Computed values

[optB88-vdW//rev-vdW-DF2] elementary step NH2(ads) + O(ads) → NH(ads) + OH(ads) on the Si-terminated (110) surface of Mo5Si3 (remark: the same calculation in rev-vdW-DF2 missed its lab check): activation barrier from the separately adsorbed reactants = 1.93 eV
[RPBE//rev-vdW-DF2] surface reaction MoH2* + H* → MoH* + H2* on an Mo/Si-terminated tetragonal MoSi2(110) slab (remark: the saddle has no imaginary mode on a rigid slab): activation barrier from the separately adsorbed reactants = 0.61 eV
[r2SCAN+rVV10//rev-vdW-DF2] reaction CH3OH* + Cl* → CH3O* + HCl* on Mo(321) precovered with 7.2 Cl per nm², A = 1.11 nm² (remark: the same calculation in rev-vdW-DF2 missed its lab check on clean surfaces' barriers; the barrier may be too high, as the path starts above the reactants' lowest state): activation barrier from the separately adsorbed reactants = 1.18 eV, reverse activation barrier from the separately adsorbed products = 0.23 eV
[rev-vdW-DF2] reaction Ir(CH2CHCHCH2)(Cp)* + O* → Ir(CH2CHCCH2)(Cp)* + OH* on Ir(211) precovered with 7.7 O per nm², A = 1.82 nm² (remark: this method missed its lab check on clean surfaces' barriers): activation barrier from the separately adsorbed reactants = 1.23 eV
[r2SCAN+rVV10//rev-vdW-DF2] reaction Ru(acac)2(CO)2* + H* → Ru(acac)(CO)2* + Hacac* on Ru(10-15) precovered with 8.9 H per nm², 1.69 nm² cell, Hacac: acetylacetone (enol), acac: acetylacetonate (remark: the same calculation in rev-vdW-DF2 missed its lab check on clean surfaces' barriers; DFT didn't follow the whole path): activation barrier from the separately adsorbed reactants = 1.11 eV
[optB88-vdW//rev-vdW-DF2] surface reaction CCCHCHO* + O* ⟶ CCCHCO* + OH* on the Rh(100) slab (remark: the same calculation in rev-vdW-DF2 missed its lab check): activation barrier from the separately adsorbed reactants = 1.49 eV
[r2SCAN+rVV10//rev-vdW-DF2] reaction NiH(tmeda)Cl* + H* → Ni(tmeda)Cl* + H2* on Al-terminated Ni2Al3(10-11), tmeda: tetramethylethylenediamine (remark: the same calculation in rev-vdW-DF2 missed its lab check): activation barrier from the separately adsorbed reactants = 1.52 eV
[RPBE//rev-vdW-DF2] TiBr4* + SiCl3* → TiBr3* + SiBrCl3* over Si/Ti-terminated C54 TiSi2(131), with the axes ordered a < b < c (remark: further bonds break past the saddle; the top lies below the separated reactants or products): activation barrier from the separately adsorbed reactants = 0.52 eV